Simulation summary

Formula & Symmetry & System & Theory & Remark & Result \\
\hline
InGaZnO4 & P2/m & Si on Ga's site next to a vacancy of O, with its cations ordered, in its lowest form at each charge & HSE06 & not checked against measurements & algebraically smallest eigenvalue of P$_{ij}$, the elastic dipole tensor, in the +1 charge state with E$_F$ at the valence-band edge (positive if the crystal expands) -15.6 eV; P$_2$ (principal elastic dipole components ordered P$_1$ ≤ P$_2$ ≤ P$_3$, positive = expansive), q = +1, E$_F$ = E$_{VBM}$ -12.3 eV; largest eigenvalue of the defect force-dipole tensor at charge +1, with the Fermi level at the valence band edge (positive when the defect expands the lattice) -2.2 eV \\
monoclinic hafnia & - & substitutional fluorine impurity at the oxygen site next to an oxygen monovacancy (FO–VO), in its lowest form at each charge & DD-r²SCAN & the pair may not be bound; not checked against measurements & algebraically smallest eigenvalue of P$_{ij}$, the elastic dipole tensor, in the +3 charge state with E$_F$ at the valence-band edge (positive if the crystal expands) -6.4 eV; P$_2$ (principal elastic dipole components ordered P$_1$ ≤ P$_2$ ≤ P$_3$, positive = expansive), q = +3, E$_F$ = E$_{VBM}$ 4.6 eV; largest eigenvalue of the defect force-dipole tensor at charge +3, with the Fermi level at the valence band edge (positive when the defect expands the lattice) 7.7 eV \\
sapphire (aluminum oxide) & - & substitutional silicon impurity at the aluminum site next to the hydrogen interstitial (Si$_{Al}$–H$_{i}$), in its lowest form at each charge & DD-r²SCAN & not checked against measurements & minimum principal component of the elastic dipole tensor for q = 0 (positive = expansive) -0.2 eV; median of the three elastic dipole tensor eigenvalues for the defect with charge 0 (positive when the crystal tends to expand) 7.3 eV; largest principal value of the elastic dipole tensor in charge state 0 (positive for lattice expansion) 25.4 eV \\
hcp cobalt & - & substitutional sulfur (SCo) & RPBE & this method missed its lab check & algebraically smallest eigenvalue of P$_{ij}$, the elastic dipole tensor (positive if the crystal expands) 0.8 eV; intermediate eigenvalue of the elastic dipole tensor (positive for lattice expansion) 2.1 eV; maximum eigenvalue of the elastic dipole tensor P$_{ij}$ (positive = expansive) 2.1 eV \\